According to SG4, CdLa3O (space group Pm-3m) (remark: doubtful) has an electronic density of states near the Fermi level (within about 0.2 eV) of 0.648 states/eV per atom.
According to PBEsol, orthorhombic LaLuO3 has an ε(0) of 35.1. Experimentally, it has a static permittivity of 22 (perovskite, single crystal).
At the PBEsol level, Re2SSeTe2 (space group P3m1) (remark: doubtful: it includes the strain energy of another functional's geometry) shows a heat of formation of 0.10 eV atom⁻¹.
At the rVV10 level, B2BrI5 (space group Pm) shows a lowest zone-centre optic mode frequency (negative when imaginary) of 28.80 1/cm.
At the optPBE-vdW level, Pt2CuAl (space group P4/mmm) shows a heat of formation of -0.69 eV atom⁻¹.
At the HISS level, WSTe (space group R3m) (+2% biaxial strain in (0001), no Poisson relaxation) shows a calculated energy band gap of 0.67 eV.
At the PBEsol level, YBiOS2 (space group Ima2) (remark: doubtful: the cell and its end members may not have kept one structure) shows a Bi2OS2–Y2OS2 mixing energy (Ibam endmembers as reference) of 0.413 meV per atom.
At the WC level, Sr2AuP (space group Fm-3m) shows a V/N of 25.4 Å³ per atom.